Computed values

We ran r2SCAN on HSE06 geometries on a B_Si-C_O pair in alpha-quartz SiO2 (charge -1, spin 1, about C1 symmetry, nucleus: C with 1 B at 1.59 Å and 1 Si at 1.78 Å, part of the defect and with the most spin) (remark: in a test radical the isotropic part was over 25% off the all-electron value) and found that its isotropic HFCC for ¹³C is 143 MHz and its dipolar part of the ¹³C hyperfine interaction, (A∥ − A_iso)/2 is -37.2 MHz.
We ran HSE06 (partly with r2SCAN force constants) + T-matrix and Boltzmann transport on interstitial Ti in diamond cubic Si (Fd-3m) (charge +1, 3 unpaired electrons, no free-carrier scattering, 1e20 defects/cm³) (remark: the same calculation in r2SCAN missed its lab check on dopants that give free carriers; leaves out scattering by the defect's spin or reorientation) and found that its lattice thermal conductivity κL at 300 K for a boundary mean free path of 20 nm is 13.4 W/m·K, its lattice thermal conductivity κL at 300 K for a boundary mean free path of 100 nm is 27.1 W/m·K and its lattice thermal conductivity κL at 300 K for a boundary mean free path of 1000 nm is 49.0 W/m·K.
We ran hybrid DFT (HSE06) on the point defect Ti_Si in Si2N2O (Cmc2_1) (charge -2, spin 1, about C1 symmetry, nucleus: N with 2 Si at 1.64 Å and 1 Ti at 2.08 Å, 2.08 Å from the atom with the most spin) (remark: this charge is never the stable one; the ground state is unsure) and found that its net p-electron spin within the atom's projector augmented-wave sphere is -0.004 electrons.
When the gas-phase dissociation SbMe2(NHMe) → SbMe(NHMe) + CH3 is calculated with CCSD(T)//ωB97X-D3(BJ) (remark: not checked against measurements), the bond dissociation energy at 0 K is 2.46 eV.
We ran HSE06 on r2SCAN geometries on an O atom (bonded to 1 In, 1 Ga and 1 Zn; 2.51 Å from the defect) at interstitial H (charge +1; as a hydroxyl; nearest metals Zn at 2.4 Å, Ga at 2.6 Å, Ga at 2.6 Å, In at 3.1 Å and Zn at 3.2 Å) in low-density a-InGaZnO4 model with ρ = 5.53 g·cm⁻³ (remark: such values missed their lab check; a learned potential made the glass) and found that its ¹⁷O quadrupole coupling constant (C_Q) is -4.63 MHz.
When an ordered monolayer of the alkyne C12H5F17 (R-C≡CH → RCC* + ½ H2, R = 1H,1H,2H,2H-perfluorodecyl) on bare Mo(110) (2.38 molecules per nm², 1 per cell) is calculated with optB88-vdW on rev-vdW-DF2 geometries (remark: not checked against measurements; noisy by about 0.05 eV), the substrate workfunction (WF) before SAM deposition is 4.85 eV.
When thiophene adsorbed on amorphous Si3N4, surface groups: 4.3 NH2/nm² + 4.3 NH/nm² (1.16 nm² cell) is calculated with transition-state theory on ωB97M-V//r2SCAN+rVV10 (remark: not checked against measurements; one patch of a glass that a learned potential made; the slab has a lower form), the Arrhenius E_des for intact molecular desorption at 250 °C is 0.50 eV, the log10 of the first-order rate constant for molecular desorption in s⁻¹ at 150 °C is 9.7, the log10 of the first-order rate constant for molecular desorption in s⁻¹ at 250 °C is 10.8, the log10 of the first-order rate constant for molecular desorption in s⁻¹ at 350 °C is 11.6 and the log10 of the first-order rate constant for molecular desorption in s⁻¹ at 450 °C is 12.1.
We ran optB88-vdW//rev-vdW-DF2 on the elementary step cyclo[CH2CH2CH2CH2CH2]* → cyclo[CH2CH2CH2CH2CH]* + H* on the Ru(10-15) surface (remark: not checked against measurements) and found that its ΔE_rxn (species adsorbed separately) is -0.49 eV.
We ran r2SCAN with HSE06 band edges on the point defect Mg_i in zinc blende SiC (with the pure elements as reservoirs) (remark: a lower state may be missing; not checked against measurements) and found that its formation energy (EF = Eg/2) is 4.55 eV and its most stable charge state with the Fermi level at midgap is 2 e.
We ran harmonic transition-state theory on RPBE//rev-vdW-DF2 on the surface reaction Al(C2H5)2* + ScBr3* ⟶ Al(C2H5)2Br* + ScBr2* on the Al/Sc-terminated Al3Sc(111) slab and found that its log10 of the forward rate coefficient in s⁻¹ per surface site at 200 °C, for unit coverages of the reactants is -1.4, its log10 of the forward rate coefficient in s⁻¹ per surface site at 300 °C, for unit coverages of the reactants is 1.0, its log10 of the forward rate coefficient in s⁻¹ per surface site at 400 °C, for unit coverages of the reactants is 2.7 and its log10(k_rev/s⁻¹) at 300 °C, per site at unit coverages is 8.0.
We ran r2SCAN ΔSCF on r2SCAN+rVV10 geometries on a C atom (in C9H21O3Ti; bonded to 3 H and C; one of 6 alike) of the adsorbed product of the step O-H* + Ti(OiPr)4 → O-Ti(OiPr)3* + iPrOH on hydroxylated α-Al2O3(0001) surface with 15.3 bridging OH groups per nm² (coverage 0.73 per nm²) (remark: its lab check passed, but had no case like this; the product may have lower forms) and found that its C 1s XPS peak position on a binding-energy scale zeroed at the adsorbate-free surface's vacuum level and calibrated with one measured line is 289.00 eV.
We ran LAK on r2SCAN geometries on an O atom (bonded to 3 In and 1 Zn; 3.86 Å from the defect) at interstitial H (charge -1; as a hydroxyl; nearest metals Ga at 2.4 Å, In at 2.4 Å, Zn at 2.5 Å, Zn at 2.7 Å and In at 3.1 Å) in amorphous In-Ga-Zn oxide (In:Ga:Zn = 2:2:1) (remark: such values missed their lab check; a learned potential made the glass; metals trap two of the electrons, and in HSE06 such forms are almost never as stable as charge +1; includes a lasting rearrangement of the glass) and found that its ¹⁷O quadrupole coupling constant (C_Q) is 1.82 MHz.
We ran DD-RSH-CAM on the point defect Mo_Ba in tetragonal BaTiO3 (P4mm) (remark: the perfect host is probably unstable at 0 K) and found that its 0–0 transition energy for electron capture starting from charge state +4 is 2.24 eV, its relaxation energy for electron capture in charge state +4 is 1.23 eV, its average phonon energy for electron capture in charge state +4 is 85 meV, its Huang–Rhys factor (lower bound) for electron capture in the +4 charge state is 14.5, its classical energy barrier to non-radiative electron capture by the defect in charge state +4 is 0.21 eV and its vertical emission energy for radiative electron capture by the +4 state is 1.01 eV.
We ran DFT (r2SCAN) on a Si dangling bond (backed by two Si and one O) with added H near the interface of SiO2 on Si(001) (model 3) (0.8 Å into the Si from interface 2) (remark: one site in one model; this method missed its lab check) and found that its relaxed Si-H bond length, charge 0 is 1.465 Å, its harmonic wavenumber of the Si-H stretching vibration for charge state 0 is 2341 1/cm, its anharmonic silicon-hydrogen stretching wavenumber, charge 0 is 2284 1/cm, its harmonic Si-D bond-stretching wavenumber, charge state q = 0 is 1684 1/cm and its anharmonic ν(Si-D), q = 0 is 1654 1/cm.
We ran PBEsol (partly with r2SCAN force constants) + T-matrix and Boltzmann transport on the point defect Hf_Sn in rutile SnO2 (neutral, 1e20 defects/cm³, averaged over directions) (remark: the same calculation in r2SCAN missed its lab check) and found that its phonon thermal conductivity degradation (T = 300 K) is 17 % and its defect-induced thermal resistivity at 300 K is 5.5 m K/kW.
When an isolated slab with 2 metal-atom layers built from bulk P42/nmc HfO2 in the (110) orientation (indexed on a 3.6 × 3.6 × 5.2 Å cell, with 2 H2O taken up on each face per 26 Å² cell) is calculated with HSE06 on r2SCAN+rVV10 geometries (remark: not checked against measurements; sensitive to the arrangement of H), the unsigned vacuum potential jump ΔV_vac between opposite faces is 0.01 eV.
We ran DFT (r2SCAN) on an O atom (bonded to 1 Ga and 2 Zn; 3.26 Å from the defect) at an O vacancy (charge 0; the missing O was bonded to 1 Ga and 2 Zn; nearest metals Ga at 1.6 Å, Zn at 1.6 Å, Zn at 1.7 Å, Zn at 3.2 Å and Ga at 3.3 Å) in amorphous Ga-Zn-O with Ga:Zn = 1:5 (remark: not checked against measurements; a learned potential made the glass; with the core hole its sign may differ) and found that its initial-state oxygen 1s core-electron binding energy minus its mean value in the film without defects is -0.07 eV and its initial-state contribution to the O 1s binding energy shift, referenced to the same atom with no defect present is 0.08 eV.
When the (-6 6 5)/(1 -1 -3) asymmetric [110] tilt boundary with a misorientation of 34.3° in CsCl-structured RuAl is calculated with PBEsol + Landauer transport (remark: the same calculation in r2SCAN missed its lab check on pure metals' clean boundaries), the RA is 1.37 fΩ m², the mean electron reflectivity seen from the (-6 6 5) grain is 65.7 %, the mean electron reflectivity seen from the (1 -1 -3) grain is 64.5 % and the area-normalised Landauer conductance, G/A is 0.4752 ×10¹⁵ S/m².
When single V adatom on a free-standing pristine 1T-HfS2 monolayer is calculated with rev-vdW-DF2 on r2SCAN+rVV10 geometries (remark: the same calculation in r2SCAN+rVV10 missed its lab check; may not be converged), the E_sheet + E_free atom − E_sheet+atom at the most stable site is 3.87 eV.
When the aqueous cleavage of the Si-O bond of Si(OH)3-OSO2OH (a cluster model of SiO2 in sulfuric acid) by water (3 further explicit waters, in pure water, associative path) is calculated with PBE0-D3(BJ)/SMD//B3LYP-D4 (remark: this method missed its lab check), the Gibbs free energy of association of the separated reactants into the reactant complex at 25 °C is -45.9 kJ mol⁻¹, the Gibbs free energy of the first transition state (Si-O bond formation) relative to the separated reactants at 25 °C is -19.2 kJ mol⁻¹, the free energy of the adduct intermediate relative to the isolated reactants at 25 °C is -22.5 kJ mol⁻¹, the Gibbs free energy of TS2 (Si–O bond cleavage with H transfer) relative to the separated reactants at 25 °C is -5.3 kJ mol⁻¹ and the ΔG(separated reactants → product complex) at 25 °C is -54.1 kJ mol⁻¹.
When a Zn atom (bonded to 4 O; 3.05 Å from the defect) at an O vacancy holding one H (charge -1; as H on metal; the missing O was bonded to 1 In, 1 Ga and 2 Zn; nearest metals Zn at 1.6 Å, In at 1.6 Å, Zn at 2.1 Å, Zn at 2.4 Å and Ga at 2.9 Å) in amorphous In-Ga-Zn oxide (In:Ga:Zn = 1:1:4) is calculated with LAK on r2SCAN geometries (remark: such values missed their lab check; a learned potential made the glass; it may ionize in a larger cell; metals trap two of the electrons, and in HSE06 such forms are almost never as stable as charge +1), the ⁶⁷Zn quadrupolar coupling constant C_Q is 14.5 MHz.
When SiHOC(CH3)(CHC(CH3)(O)) adsorbed on Sc/Si-terminated ScSi(010) (axes c < a < b) is calculated with rev-vdW-DF2 (remark: the program warned about an electronic state), the shortest C–Sc bond length between adsorbate and surface is 2.43 Å, the shortest O–Sc bond length between adsorbate and surface is 2.01 Å, the shortest adsorbate-surface Si-Si bond length is 2.43 Å, the shortest Si–Sc bond length between adsorbate and surface is 2.76 Å, the shortest H–Sc bond length between adsorbate and surface is 2.07 Å and the maximum C-C bond length within the adsorbate is 1.52 Å.
We ran r2SCAN+rVV10 on beryllium-doped wurtzite ZnO (8.33% of cation sites) (stress-free, one quasi-random Zn44Be4O48 cell, single domain) (remark: this method missed its lab check) and found that its piezoelectric coefficient d33 is 11.0 pm/V, its piezoelectric coefficient d31 is -5.5 pm/V, its piezoelectric coefficient d15 is -12.5 pm/V and its effective d33,f of a film clamped by its substrate, along c is 5.48 pm/V.
We ran PBEsol on HSE06 geometries on the point defect V_O in m-ZrO2 (charge +1, spin 1/2, on the O site with 3 Zr at a mean 2.09 Å, about C1 symmetry, nucleus: Zr with 6 O at 2.05 to 2.17 Å, 4.15 Å from the atom with the most spin) (remark: hardly checked against measurements for such a metal; much of the isotropic part may be the PAW potential's error; the isotropic part is numerically unsure by about 3 MHz; the orbital term is left out, and may be large; the isotropic part lacks core polarization) and found that its ⁹¹Zr Fermi contact term A_iso is -57.2 MHz.